Compound & Symmetry & System & Theory & Remark & Total energy minus that of the Cm configuration in which 14% of pairs are unlike [meV per atom] \\
\hline
HgPb2S5Sn2 & Cm, #8 & Cm order with 62% unlike pairs & mBEEF & doubtful: it includes the strain energy of another functional's geometry & -1.597 \\